1. GaCmO3 (Pnma): r2SCAN energy above hull 15 meV/atom, cohesive energy 5.86 eV/atom, density 10.52 g/cm³, net moment 0.00 μB per formula unit, formation energy with spin-orbit coupling -2.817 eV/atom
2. yttrium zirconium fluoride (YZrF7) (P21): r2SCAN shifted to the HSE06 gap refractive index at long wavelengths 1.47, electronic permittivity 2.17, refractive index at 589 nm 1.48, birefringence at long wavelengths 0.015, birefringence at 589 nm 0.015, Abbe number 82
3. Ti3Nb2Pt intermetallic (Cmmm): r2SCAN mean Bader basin volume (Ti) 11.1 Å³, mean Bader basin volume (Nb) 20.6 Å³, mean Bader basin volume (Pt) 24.3 Å³
4. thallium bismuth chloride (Tl3Bi2Cl9) (P321): r2SCAN shifted to the HSE06 gap + SOC refractive index at long wavelengths 2.10, electronic permittivity 4.43, refractive index at 589 nm 2.23, birefringence at long wavelengths 0.005, birefringence at 589 nm 0.009, Abbe number 10
5. calcium palladium silicide (CaPd5Si2) (Immm): r2SCAN volume 16.6 Å³ per atom
6. Mg2Al17 (R-3m): r2SCAN absorption of a small sphere in water (400 to 700 nm) 3.8 μm²/μm³, absorption of a small sphere in water (700 to 1350 nm) 0.99 μm²/μm³
7. Ti4Mo3Ir (Pmmm): r2SCAN nearest neighbours (Ti–Ir) 2.68 Å, nearest neighbours (Ti–Mo) 2.70 Å
8. AgAsBr4 (C2/c): r2SCAN r2SCAN gap without the coupling 2.17 eV
9. HfCd intermetallic (P4/nmm): r2SCAN electrons per atom (filled shells, Hf 5d) 3.2, band centre from the Fermi level (filled shells, Hf 5d) -1.77 eV, electrons per atom (filled shells, Cd 4d) 10, band centre from the Fermi level (filled shells, Cd 4d) -9.21 eV
10. brannerite-type CuV2O6 (C2/m): r2SCAN+U mean spins with what they induce (Cu) 1 μB
11. DyRhZn (Pnma): r2SCAN mean Bader charge (Dy) 1.52 e, mean Bader charge (Rh) -1.44 e, mean Bader charge (Zn) -0.08 e
12. BaLaO2I (P21/m): r2SCAN+rVV10 hole mass (along b) 1.4 m_e, hole mass (at 7° from the normal to the ab plane) 4.4 m_e, hole mass (at 7° from a) 26 m_e
13. sodium magnesium rhodium oxide (Na3Mg2RhO6) (C2/m): r2SCAN calculated least direct gap 0.11 eV
14. La4Rh7Ga6 intermetallic (Im-3m): r2SCAN mean Bader charge (La) 1.52 e, mean Bader charge (Rh) -0.86 e, mean Bader charge (Ga) -0.01 e
15. ordered Rb0.5K0.5N3 (I422): r2SCAN formation energy -0.18 eV per atom
16. La3Pd2Au4 intermetallic (C2/m): r2SCAN volume 23.8 Å³ per atom